{"compound": "TlHClBr", "space_group": "Cm", "system": "(010) surface, 15.0 Å film", "method": "PBEsol", "surface energy [J/m²]": 0.07}
{"compound": "hexagonal HIOSr", "space_group": "No. 186", "system": "(11-20) face, slab thickness = 6.3 Å", "method": "HSE06", "surface energy [J/m²]": 0.28}
{"compound": "hexagonal intermetallic Sc3RuGa2Al3", "space_group": "No. 189", "system": "(10-10) face, slab thickness = 11.4 Å", "method": "PBEsol", "surface energy [J/m²]": 1.71}
{"compound": "tetragonal intermetallic TaNbCrFe", "space_group": "No. 99", "system": "(110) face, slab thickness = 6.5 Å", "method": "r2SCAN", "surface energy [J/m²]": 2.55}
{"compound": "monoclinic barium orthosilicate", "space_group": "No. 11", "system": "(010) face, slab thickness = 5.7 Å", "method": "MACE-MPA-0 (machine-learned potential)", "surface energy [J/m²]": 0.52}
{"compound": "tetragonal lanthanum titanium nitride (La3Ti2N6)", "space_group": "No. 139", "system": "(101) face, slab thickness = 11.6 Å", "method": "LDA", "remark": "doubtful: it includes the strain energy of another functional's geometry", "surface energy [J/m²]": 1.48}
{"compound": "rhombohedral Mg2Pb3S4Se", "space_group": "No. 166", "system": "(11-20) face, slab thickness = 4.0 Å", "method": "optPBE-vdW", "remark": "doubtful: it includes the strain energy of another functional's geometry", "surface energy [J/m²]": 0.31}
{"compound": "tetragonal intermetallic Ta5W3", "space_group": "No. 123", "system": "(110) face, slab thickness = 4.6 Å", "method": "EAM (force field)", "surface energy [J/m²]": 2.11}
{"compound": "orthorhombic potassium gallium hydride (KGaH2)", "space_group": "No. 63", "system": "(001) face, slab thickness = 4.5 Å", "method": "PBEsol", "surface energy [J/m²]": 0.43}
{"compound": "tetragonal intermetallic Zr3RuFe2", "space_group": "No. 123", "system": "(101) face, slab thickness = 9.0 Å", "method": "HISS", "remark": "doubtful: it includes the strain energy of another functional's geometry", "surface energy [J/m²]": 2.17}
{"compound": "monoclinic intermetallic ZrTi4Ir", "space_group": "No. 12", "system": "(100) face, slab thickness = 16.1 Å", "method": "r2SCAN", "surface energy [J/m²]": 2.44}
{"compound": "orthorhombic intermetallic La3Co", "space_group": "No. 62", "system": "(001) face, slab thickness = 9.7 Å", "method": "r2SCAN", "surface energy [J/m²]": 0.93}
{"compound": "LaYbO3", "space_group": "Pnma", "system": "(100) surface, 9.0 Å film", "method": "r2SCAN", "surface energy [J/m²]": 1.16}
{"compound": "tetragonal intermetallic AgCu5Zn4", "space_group": "No. 123", "system": "(110) face, slab thickness = 4.2 Å", "method": "r2SCAN+rVV10", "remark": "doubtful: the cells may differ in a second way, such as a distortion that only some of them made, so their differences needn't come from the stated change", "surface energy [J/m²]": 1.45}
{"compound": "tetragonal intermetallic Ca5Pd4Ag", "space_group": "No. 123", "system": "(110) face, slab thickness = 7.4 Å", "method": "PBEsol", "surface energy [J/m²]": 0.81}
{"compound": "orthorhombic AgN2NaO4", "space_group": "No. 43", "system": "(100) face, slab thickness = 9.6 Å", "method": "r2SCAN", "surface energy [J/m²]": 0.18}
{"compound": "La3Cu4P4O2", "space_group": "I4/mmm", "system": "(101) surface, 11.8 Å film", "method": "HSE06", "remark": "doubtful: it includes the strain energy of another functional's geometry", "surface energy [J/m²]": 1.09}
{"compound": "Cd2ZnSeTe2", "space_group": "Cmc21", "system": "(100) surface, 13.2 Å film", "method": "PBEsol", "surface energy [J/m²]": 0.27}
{"compound": "orthorhombic intermetallic NbRh5", "space_group": "No. 65", "system": "(100) face, slab thickness = 7.7 Å", "method": "PET-OMAD-S (machine-learned potential)", "surface energy [J/m²]": 2.64}
{"compound": "monoclinic strontium cadmium phosphide (Sr3Cd2P4)", "space_group": "No. 12", "system": "(010) face, slab thickness = 8.6 Å", "method": "LDA", "remark": "doubtful: it includes the strain energy of another functional's geometry", "surface energy [J/m²]": 1.03}
{"compound": "rock-salt scandium arsenide", "system": "(001) face, slab thickness = 16.2 Å", "method": "r2SCAN+SOC", "remark": "doubtful: it includes the strain energy of another functional's geometry", "surface energy [J/m²]": 0.74}
{"compound": "orthorhombic intermetallic Au2Cu", "space_group": "No. 62", "system": "(010) face, slab thickness = 6.0 Å", "method": "EAM (force field)", "surface energy [J/m²]": 1.38}
{"compound": "tetragonal intermetallic Mo4Cr5", "space_group": "No. 139", "system": "(110) face, slab thickness = 18.9 Å", "method": "r2SCAN", "surface energy [J/m²]": 2.91}
{"compound": "Pt3AuZn4", "space_group": "P4/mmm", "system": "(110) surface, 6.0 Å film", "method": "HSE06", "remark": "doubtful: it includes the strain energy of another functional's geometry", "surface energy [J/m²]": 1.47}